DFT results

| Crystal | Space group | Functional | Result |
|---|---|---|---|
| Li5VCl8 | Cmmm | r²SCAN+U | avg. Bader vol. (Li) 3.6 Å^3; avg. Bader vol. (V) 9.3 Å^3; avg. Bader vol. (Cl) 29.9 Å^3 |
| NiAuIn4 | P4/mmm | r²SCAN | avg. Bader vol. (Ni) 16.5 Å^3; avg. Bader vol. (Au) 26.1 Å^3; avg. Bader vol. (In) 21.6 Å^3 |
| ZnGaSn | I4mm | r²SCAN | avg. Bader vol. (Zn) 16.6 Å^3; avg. Bader vol. (Ga) 19.2 Å^3; avg. Bader vol. (Sn) 24.7 Å^3 |
| ScMgNiRh | F-43m | r²SCAN | avg. Bader vol. (Sc) 10.2 Å^3; avg. Bader vol. (Mg) 5.4 Å^3; avg. Bader vol. (Ni) 19.4 Å^3; avg. Bader vol. (Rh) 25.7 Å^3 |
| Eu2NH | R-3m | r²SCAN | avg. Bader vol. (Eu) 20.4 Å^3; avg. Bader vol. (N) 16.4 Å^3; avg. Bader vol. (H) 11.8 Å^3 |
| TiMn6Al6 | Imm2 | r²SCAN | avg. Bader vol. (Ti) 12.7 Å^3; avg. Bader vol. (Mn) 16.4 Å^3; avg. Bader vol. (Al) 13.2 Å^3 |
| Y2Ir2Ag | Immm | r²SCAN | avg. Bader vol. (Y) 15.1 Å^3; avg. Bader vol. (Ir) 26.2 Å^3; avg. Bader vol. (Ag) 21.1 Å^3 |
| CsAgH2 | I-42d | r²SCAN | avg. Bader vol. (Cs) 34.8 Å^3; avg. Bader vol. (Ag) 25.0 Å^3; avg. Bader vol. (H) 9.2 Å^3 |